Calculated properties

We ran PET-OMat-S (machine-learned potential) on Zn6S4SeTe in P3m1 and found that its shear modulus (Hill average) is 28.62 GPa, its Young's modulus (Hill average) is 73.97 GPa, its elastic constant C11 is 97.99 GPa, its elastic constant C12 is 41.39 GPa, its elastic constant C13 is 34.84 GPa and its elastic constant C33 is 116.6 GPa.
When Mo6RuNi in Pm-3 is calculated with r2SCAN, the density of states within about 0.2 eV of the Fermi level is 1.193 states/eV per atom.